DFT results

compound & space group & functional & result \\
\hline
C$_{8}$H$_{9}$CuN$_{5}$O$_{3}$S & P$\bar{1}$, No. 2 & r2SCAN+rVV10 & formation energy from the elements -0.09 eV atom⁻¹ \\
NbTa$_{14}$Zr & Cmmm, No. 65 & DFT (r2SCAN) & reflectance at 450 nm 41 %; reflectance at 550 nm 35 %; reflectance at 633 nm 59 %; reflectance at 650 nm 65 % \\